At the HISS level, Pd (space group Fm-3m) shows a D(E) averaged from about 0.4 eV below to about 0.4 eV above E<sub>F</sub> of 1.338 states/eV per atom.
At the PBEsol level, substitutional Sb on the Si site (SbSi) in BiSc<sub>5</sub>Si<sub>2</sub> (space group Fmmm) (1 out of 8) shows a D(E) averaged from about 0.4 eV below to about 0.4 eV above E<sub>F</sub> of 1.169 states/eV per atom.
According to HSE06, a neutral Sc antisite on the Zn site (ScZn) (site 1 of 2) in AlSc<sub>4</sub>Zn<sub>3</sub> (space group R-3m) (supercell of 32 atoms) has a D(E) averaged from about 0.4 eV below to about 0.4 eV above E<sub>F</sub> of 0.591 states/eV per atom.
At the r2SCAN+SOC level, a neutral Rh antisite on the Cu site (RhCu) in CuRh<sub>2</sub>Si (space group P4/mmm) (supercell of 32 atoms) shows a D(E) averaged from about 0.4 eV below to about 0.4 eV above E<sub>F</sub> of 0.570 states/eV per atom.